1. Pd on Ru's site in amorphous Ru50Ta50, mean over sites: RPBE on r2SCAN geometries (remark: the same calculation in r2SCAN missed its lab check; a learned potential made the glass; only 2 sites gave a value; sites were chosen for an easy hop of the host's atom) activation energy of the vacancy hop relative to that of Ru itself (difference in barriers minus vacancy binding) -0.27 eV
2. Ir atom occupying an Ru site in amorphous Ru72B28, averaged over sites: RPBE on r2SCAN geometries (remark: the same calculation in r2SCAN missed its lab check; a learned potential made the glass; sites were chosen for an easy hop of the host's atom) activation energy of the vacancy hop relative to that of Ru itself (difference in barriers minus vacancy binding) -0.07 eV
3. Al atom occupying an Ru site in amorphous Ru50Ti50, averaged over sites: r2SCAN (remark: this method missed its lab check; a learned potential made the glass; sites were chosen for an easy hop of the host's atom) activation energy of the vacancy hop relative to that of Ru itself (difference in barriers minus vacancy binding) -0.06 eV
4. V on Ru's site in amorphous Ru50Ta50, mean over sites: RPBE on r2SCAN geometries (remark: the same calculation in r2SCAN missed its lab check; a learned potential made the glass; only 1 site gave a value; sites were chosen for an easy hop of the host's atom) activation energy of the vacancy hop relative to that of Ru itself (difference in barriers minus vacancy binding) 0.05 eV